r²SCAN predicts that the (010) face of orthorhombic Mn5FeN2 [Cmmm] has a WF of 3.61 eV.
r²SCAN gives the (001) face of orthorhombic TaW5Si2 [Pmma] a WF of 4.44 eV.
r²SCAN predicts that the (10-1) face of monoclinic NaY2S3 [C2/m] has a WF of 2.34 eV.
r²SCAN gives the (12-32) face of rhombohedral Tm2Rh3Ge [R-3m] a WF of 3.74 eV.
r2SCAN+rVV10 gives the (30-31) surface of Cu3Ga [P63/mmc] a WF of 4.76 eV.
r²SCAN predicts that the (100) face of tetragonal Ti2NbAl [I4/mmm] has a WF of 4.28 eV.
r²SCAN predicts that the (101) face of tetragonal FeAl [P4/mmm] has a WF of 4.74 eV.
r²SCAN gives the (210) face of cubic Li2RuAl [F-43m] a WF of 3.46 eV.
r²SCAN predicts that the (130) face of orthorhombic LaCoGe2 [Cmcm] has a WF of 4.10 eV.
r²SCAN predicts that the (102) face of tetragonal Pt2AuAl [P4/mmm] has a WF of 5.18 eV.
r²SCAN gives the (001) surface of Zr5PdGe2 [Cmcm] a WF of 3.41 eV.
r²SCAN gives the (001) surface of RbLi2Au4 [P4/mmm] a WF of 1.68 eV.
r2SCAN+rVV10 gives the (101) face of tetragonal SrRh2Bi2 [P4/nmm] a WF of 3.23 eV.
r²SCAN gives the (41-50) face of rhombohedral Ti6Ru7Be [R-3] a WF of 4.15 eV.
r²SCAN predicts that the (100) face of orthorhombic WSi [Pnma] has a WF of 5.14 eV.
r²SCAN gives the (0001) face of rhombohedral Zr3C2As2 [R-3m] a WF of 5.54 eV.
r²SCAN predicts that the (112) surface of LuPa3N4 [P4/nmm] has a WF of 2.42 eV.
r²SCAN predicts that the (0001) face of rhombohedral AgTcO3 [R-3c] has a WF of 5.07 eV.
PBEsol gives the (100) face of monoclinic U3Hf5C8 [C2/m] a WF of 3.02 eV.
r²SCAN gives the (101) face of orthorhombic Tm2Ru3Ge5 [Ibam] a WF of 4.19 eV.
r²SCAN gives the (0001) face of rhombohedral Ta2C [R-3m] a WF of 5.01 eV.
In experiments on WN (phase not stated), the work function is 5 eV (capacitor top electrode material). r²SCAN predicts that the (111) face of NbO-type WN has a WF of 5.13 eV.
PBEsol predicts that the (112) face of tetragonal ZrGaAl2 [P4/mmm] has a WF of 4.24 eV.
r²SCAN predicts that the (112) face of orthorhombic Th4TiN5 [Immm] has a WF of 2.44 eV.
r²SCAN predicts that the (10-11) surface of NaYPt6Au2B2 [P6/mmm] has a WF of 4.51 eV.
r2SCAN+rVV10 gives the (210) face of tetragonal La2InGe2 [P4/mbm] a WF of 3.70 eV.
r²SCAN gives the (001) surface of LaTi3NbN5 [Pmmn] a WF of 1.63 eV.
r²SCAN gives the (201) face of orthorhombic HfCoGe [Pnma] a WF of 4.04 eV.
r²SCAN predicts that the (001) face of rhombohedral Sc7Hg4B12 [R-3m] has a WF of 4.41 eV.
r²SCAN gives the (11-20) face of hexagonal Hf2Al [P63/mmc] a WF of 4.30 eV.
r²SCAN gives the (102) surface of VRe4B3 [I4/mcm] a WF of 4.82 eV.
r²SCAN predicts that the (001) face of tetragonal Ba2Nb7O8S2 [I4/mmm] has a WF of 3.72 eV.